First-principles data

We ran MACE-MPA-0 (machine-learned potential) on ordered RbCl$_{0.6}$Br$_{0.4}$ [Immm] ((001)-plane biaxial strain: +1%, cell clamped out of plane) and found that its energy relative to the unstrained cell is 0.665 meV/atom and its mean in-plane stress, positive in tension is 0.268 GPa. We ran MACE-MPA-0 (machine-learned potential) on ordered TiSi$_{0.5}$Ge$_{0.5}$ [C2/m] (under biaxial strain of -1.2% in the (010) plane) and found that its energy relative to the unstrained cell is 2.447 meV/atom and its mean in-plane stress, positive in tension is -2.177 GPa. When Ge [Ia$\bar{3}$] (under biaxial strain of +3% in the (110) plane) is calculated with PET-OMat-S (machine-learned potential), the energy relative to the unstrained cell is 13.37 meV/atom and the mean in-plane stress, positive in tension is 3.142 GPa. We ran Stillinger-Weber (force field) on 4H-ZnS [P63mc] (+1.5% biaxial strain in the (0001) plane) and found that its energy relative to the unstrained cell is 2.568 meV/atom and its mean in-plane stress, positive in tension is 1.381 GPa. We ran DFT-LDA on ordered GeS$_{0.125}$Se$_{0.875}$ [Pm] (under biaxial strain of -1.2% in the (001) plane) and found that its energy relative to the unstrained cell is 2.698 meV/atom and its mean in-plane stress, positive in tension is -1.489 GPa. When cubic Li$_2$S ((001)-plane biaxial strain: +2%, cell clamped out of plane) is calculated with MS2, the energy relative to the unstrained cell is 3.445 meV/atom and the mean in-plane stress, positive in tension is 2.124 GPa. We ran PBE+D3(BJ) on zinc-blende CdTe [F-43m] (+3% shear strain between [110] and [001]) and found that its energy relative to the unstrained cell is 1.802 meV/atom and its shear stress is 0.562 GPa. We ran GFN1-xTB (tight binding) on InGa3O6 [Cm] (+3% biaxial strain in the (010) plane) and found that its energy relative to the unstrained cell is 14.31 meV/atom and its mean in-plane stress, positive in tension is 6.123 GPa. We ran DFT (PBEsol) on MnGeO$_3$ ilmenite (-2.4% strain applied along the [0001] axis) and found that its energy relative to the unstrained cell is 3.676 meV/atom and its uniaxial stress, positive in tension is -4.623 GPa. We ran DFT (PBE) on AgSbSeTe [P3m1] (under biaxial strain of +1% in the (0001) plane) and found that its energy relative to the unstrained cell is 1.212 meV/atom and its mean in-plane stress, positive in tension is 0.725 GPa. When ordered InP$_{0.5}$As$_{0.5}$ [P$\bar{4}$m2] (under biaxial strain of -0.8% in the (110) plane) is calculated with DFT (PBEsol), the energy relative to the unstrained cell is 1.056 meV/atom and the mean in-plane stress, positive in tension is -0.678 GPa. When nitratine (NaNO3) [R-3c] (+2.4% biaxial strain in the (0001) plane) is calculated with PBE+D3, the energy relative to the unstrained cell is 2.728 meV/atom and the mean in-plane stress, positive in tension is 1.404 GPa.